DFT results

* CrSnSbO6 in P42nm: hybrid DFT (HSE06) calculated band gap 3.58 eV